Computed values

CaAl2Si2-type BaCd2As2 (P-3m1, #164), (10-11) surface, slab thickness = 10.4 Å by r²SCAN -> electron affinity 3.9 eV
PbZnO2 (P21/m, #11), (010) surface, slab thickness = 16.5 Å by r²SCAN (remark: doubtful: the cells may differ in a second way, such as a distortion that only some of them made, so their differences needn't come from the stated change) -> electron affinity 2.9 eV
Mg2PCl (P-6m2, #187), (11-20) surface, slab thickness = 11.2 Å by LDA -> electron affinity 3.8 eV
SnSSe (P63mc, #186), 2D form, 2 monolayers by HSE06@PBE (remark: doubtful) -> electron affinity 5.4 eV
Hg2SSe (Pmc21), (110) surface, 11.0 Å film by revPBE -> electron affinity 4.7 eV
magnesium metasilicate (C2/m, #12), (100) surface, slab thickness = 12.6 Å by PBE -> electron affinity 3.2 eV
InAlO3 (R3m, #160), (11-20) surface, slab thickness = 6.5 Å by r²SCAN -> electron affinity 4.5 eV
In6TeSe3S2, sheet by HSE06@PBE (remark: doubtful) -> electron affinity 4.2 eV